formula	space group	case	functional	remark	result
Ag3 In1 La2 Zn4	P-4m2	neutral $\mathrm{La_{Ag}}$ defect (4-fold site), simulation box of 30 atoms	r2SCAN	-	mean outward relaxation of the nearest neighbours around the defect 0.280 Å; largest host-atom relaxation distance 0.280 Å
Au2 In1 Ni1	P4/mmm	$\mathrm{Pt_{Au}}$ defect, 1/16 substitution	PET-OMat-S (machine-learned potential)	-	substitution energy -0.46 eV
H2 S2 Se1 Th2	-	$\mathrm{As_{Se}}$ defect in a sheet, 1/4 substitution	rMS-RPBEl	-	valence band maximum below the vacuum level 6.77 eV
Ca1 Cu2 Ge1 S4(100) surface	I-42m	slab thickness = 8.7 Å	r2SCAN	-	surface energy 0.73 J m-2
Pb4 S5 Se2 Sn3	Cm	neutral $\mathrm{Pb_{Sn}}$ defect (site 1 of 3), pure-element reservoirs, 42-atom supercell	PBEsol	-	E$_f$ -0.17 eV
Au2 Ca1 Mg1	P4/mmm	-	SG4	-	density of states N(E) averaged over approximately E$_F$ ± 0.4 eV 0.400 states/eV per atom
B2 Mo$_{0.5}$W$_{0.5}$	-	-	MS2	-	density of states N(E) averaged over approximately E$_F$ ± 0.4 eV 0.516 states/eV per atom; mixing enthalpy (reference states: Mo and W, both in space group Im-3m) -12.12 meV atom⁻¹
Br2 Cd1 I2 Pb1	C2/m	neutral $\mathrm{Br_{I}}$ defect, pure-element reservoirs, 36-atom supercell	MACE-MPA-0+D3(BJ) (machine-learned potential)	-	E$_f$ -0.33 eV
Ag1 Sr4	R-3m	$\mathrm{Pd_{Ag}}$ defect, 1/7 substitution	HSE06	-	substitution energy -1.40 eV
O8 Sr1 V3	C2/m	-	PBEsol	-	bulk modulus 63 GPa
Zr2PtGa3	P63/mmc	neutral Ga-on-Pt antisite, 36-atom cell, from the pure elements	MACE-MPA-0 (machine-learned potential)	-	E$_f$ 1.68 eV
Ag1 Cl6 Pd1 Tl2	I4/m	$\mathrm{Cd_{Tl}}$ defect, 1/6 substitution	PBEsol	-	density of states N(E) averaged over approximately E$_F$ ± 0.4 eV 0.227 states/eV per atom
Cd1 Cu2 S3 Se1 Si1	Cm	-	r²SCAN-L	-	reciprocal of the direction-averaged inverse hole effective mass 0.569 m₀
Au2 Sb1 Sr2	Immm	-	r2SCAN	-	density of states N(E) averaged over approximately E$_F$ ± 0.4 eV 0.421 states/eV per atom
Ca3 P3 S1 Te2 Y3	Cm	-	PBEsol	doubtful	static dielectric constant κ 20.8
Ir1 Rh1 Y2	P4/mmm	$\mathrm{Au_{Rh}}$ defect, 1/8 substitution	LDA	-	density of states N(E) averaged over approximately E$_F$ ± 0.4 eV 0.458 states/eV per atom
Fe1 I4 Rb2	P2$_1$	neutral $\mathrm{V_{I}}$ defect (site 3 of 4), simulation box of 28 atoms	PBEsol	-	theoretical maximum gap around the Fermi energy 0.514 eV; theoretical highest occupied to lowest unoccupied eigenvalue gap 0.000 eV
Co3 Ni1 Ru1	Cmcm	-	SevenNet-l3i5 (machine-learned potential)	-	aggregate shear-wave velocity V$_S$ 2.728 km s⁻¹; Debye temperature from elastic wave velocities 405.8 K
Hf2ZrSnS8	Pm	sheet, 2 layers	r²SCAN+D3(BJ)	-	average nearest-neighbor distance 2.536 Å; distance between the outermost atomic planes 8.977 Å; average spacing between adjacent layers 5.938 Å
Ga1 Ti1 Zn1(11-20) surface	P-6m2	slab thickness = 4.2 Å	r2SCAN	-	surface energy 1.48 J m-2
CsAsH2	Cm	(010) surface, 11.9 Å film	r2SCAN	-	surface energy 0.17 J m-2
Cr1 P1 Pd5	P4/mmm	neutral $\mathrm{V_{P}}$ defect, pure-element reservoirs, 28-atom supercell	r²SCAN+rVV10	-	E$_f$ 3.33 eV
Ba1 Sn2 Te3	C2/c	-	r2SCAN	-	V/N 37.5 Å³/atom
Ru1 Ti1	-	(110) thin film, thickness ≈ 9 Å, Fe substituted for the outermost Ti	LDA	-	magnetic moment per atom 0.84 Bohr magnetons per atom